{"formula": "dissociation of adsorbed CH₃CCH₂ into adsorbed CH₂CCH₂ and H on the Hf/N-terminated HfN(100) surface", "xc": "r²SCAN+rVV10//rev-vdW-DF2", "remark": "not checked against measurements", "Δ_rE for separately adsorbed species [eV]": -0.39}
{"formula": "bixbyite In2O3", "sg": "Ia-3", "case": "N on O's site next to a vacancy of In, on the In site with 6 O neighbours at a mean 2.19 Å, net spin 1 μB at charge +3 and 0 μB at charge +2", "xc": "HISS + one-dimensional multiphonon theory with HSE06 coupling", "remark": "it has rearranged away from the named sites; one charge is never the lowest (negative U); the same atoms are lower as another defect; other routes probably dominate; such values missed their lab check badly, and real capture can be far faster", "direct multiphonon-emission cross section for conduction-band electron capture at room temperature, q = +3 [cm²]": 7.2e-19}
{"formula": "HfZrO4", "sg": "Pc", "case": "Sc on Hf's site next to interstitial H, polar orthorhombic phase, Hf and Zr in alternate (001) planes, charge -2, atom: Sc with 7 O at 2.13 to 2.41 Å, part of the defect", "xc": "HSE06 ΔSCF on r²SCAN geometries", "remark": "such values missed their lab check, which had only other elements", "Sc 2p core-level binding energy shift relative to substitutional Sc on the Hf site in charge state -1 [eV]": 0.07}
{"formula": "gaseous WO2(NEt2)2", "case": "name: bis(diethylamido)dioxotungsten", "xc": "ωB97X-D3(BJ)", "stockholder (Hirshfeld) charge on W [e]": 0.78, "partial charge per O atom (Hirshfeld) [e]": -0.38, "Hirshfeld charge on each diethylamido ligand [e]": 0.00}
{"formula": "aqueous cleavage of the Si-O bond of Si(OH)2-O in the ring Si(OH)2O(SiH2O)4 (a cluster model of SiO2) by two HF", "case": "3 further explicit waters, etchant at 1 mol/L, its parts already together, associative path", "xc": "ωB97M-V/C-PCM//B3LYP-D4", "remark": "this method missed its lab check", "relative Gibbs energy of the pre-reactive complex (25 °C, separated reactants as zero) [kJ/mol]": 36.1, "Gibbs energy change at 25 °C on going from the separated reactants to transition state 1 (Si-F formation accompanied by 2 H transfers) [kJ/mol]": 60.3, "relative Gibbs energy of intermediate 1 (adduct, 25 °C, separated reactants = 0) [kJ/mol]": 47.0, "Gibbs free energy of the second transition state (H transfer) relative to the separated reactants at 25 °C [kJ/mol]": 48.8, "G(INT2, adduct) − G(separated reactants) at 25 °C [kJ/mol]": 39.3, "Gibbs energy ΔG of the post-reactive complex relative to the reactants at infinite separation (25 °C) [kJ/mol]": 14.2}
{"formula": "O_i near the amorphous SiO₂/amorphous InGaZnO₄ interface, model 2", "case": "1.1 Å into the amorphous SiO2 from interface 2, bonded to 1 In + 1 O at charge +1, bonded to 3 In at charge -2", "xc": "TASK", "remark": "one site in one model; includes a wider rearrangement of the stack; the defect moves or rebonds away from this site; not converged with the cell's size; its depth differs with its charge; the same calculation in HSE06 missed its lab check", "effective Hubbard correlation energy U of the defect at charge 0 [eV]": 0.80}
{"formula": "monolayer graphene in vacuum", "case": "one impact of a neutral 50 eV Ar atom, incident at 55° from the normal, on a line that passes 1.92 Å from C at the top and 1.27 Å from C at the top, slab at 0 K, at the moment of the greatest force on the projectile", "xc": "r²SCAN molecular dynamics", "remark": "one trajectory, not a mean", "force F exerted on the projectile [eV/Å]": 21.2, "distance between the projectile and the nearest C atom [Å]": 1.69, "depth of the impinging particle referenced to the topmost atom of the host (positive downwards) [Å]": -1.34, "E_k(projectile) [eV]": 35.09}
{"formula": "loss of one O atom from adsorbed MoO₂F₂ to the Mo(110) surface, leaving MoOF₂* and O*, at a silicon precoverage of 10.7 atoms per nm²", "case": "1.12 nm² cell", "xc": "harmonic transition-state theory on rev-vdW-DF2", "remark": "this method missed its lab check on clean surfaces' barriers; the barrier may be too high, as the path starts above the reactants' lowest state; may be too fast, as any rise to the separated fragments isn't counted", "reactive sticking coefficient at 300 °C (log10)": 0.0}